DFT results

r²SCAN predicts that diffusion of the pair of substitutional P and a vacancy on Cu sites along the (112)[1-10] symmetric tilt grain boundary in θ-CuAl2 (remark: not checked against measurements; the defect's lowest form includes an antisite, and might come apart) has a segregation energy from the same defect in bulk CuAl2 (negative if bound) of -0.61 eV.